Calculated properties

| compound | symmetry | system | theory | result |
|---|---|---|---|---|
| Sc3As2S | Immm, no. 71 | at 5 GPa | DFT-r2SCAN | lowest optical phonon frequency at Γ (imaginary shown as negative) 122.3 1/cm |
| NaO2Cl | C2/c, no. 15 | - | DFT-PBEsol | lowest optical phonon frequency at Γ (imaginary shown as negative) 66.36 1/cm; one-third of the trace of the high-frequency dielectric tensor 2.682; long-wavelength index of refraction (isotropic average) 1.638 |
| Cd4HgS4Se | R3m, no. 160 | - | Stillinger-Weber (force field) | lowest optical phonon frequency at Γ (imaginary shown as negative) 41.16 1/cm |
| SrMgS2O8 | R-3 | +3% biaxial strain in the (0001) plane, other dimensions held | DFT-HSE06 | lowest optical phonon frequency at Γ (imaginary shown as negative) 39.58 1/cm |
| RbLiMgCl4 | I4mm | - | PET-OMat-S (machine-learned potential) | lowest optical phonon frequency at Γ (imaginary shown as negative) -165.0 1/cm |
| Co4Ni4AsP3 | I4mm, no. 107 | at 5 GPa | DFT-PBEsol | lowest optical phonon frequency at Γ (imaginary shown as negative) 62.65 1/cm |
| SnGe7 | P-4m2, no. 115 | - | GFN1-xTB (tight binding) | lowest optical phonon frequency at Γ (imaginary shown as negative) 38.91 1/cm |
| Rh2PdAl | P4/mmm, no. 123 | on the lattice of Rh2CuAl | MACE-MPA-0 (machine-learned potential) | lowest optical phonon frequency at Γ (imaginary shown as negative) -36.93 1/cm |
| CsClF6 | R-3, no. 148 | - | SevenNet-l3i5 (machine-learned potential) | lowest optical phonon frequency at Γ (imaginary shown as negative) 28.64 1/cm |
| TiNbIn2 | P4/mmm | - | PET-OMAD-S (machine-learned potential) | lowest optical phonon frequency at Γ (imaginary shown as negative) 130.4 1/cm |
| InGa2BAs4 | Pm, no. 6 | - | MACE-MPA-0 (machine-learned potential) | lowest optical phonon frequency at Γ (imaginary shown as negative) 52.44 1/cm |
| Cd2ZnSeTe2 | P3m1, no. 156 | - | DFT-r2SCAN | lowest optical phonon frequency at Γ (imaginary shown as negative) 27.22 1/cm; Tr(κL)/3 at 300 K 4.747 W/(m K); 300 K lattice thermal conductivity (LTC) transverse to the c axis 4.895 W/(m K); isotopically pure lattice thermal conductivity κ_pure at 300 K, averaged over x, y and z 4.822 W/(m K) |